Sr2AlTaO6 (space group P4/mmm), -1% biaxial strain in the (001) plane by DFT (PBEsol) -> strain normal to the (001) plane 0.705 %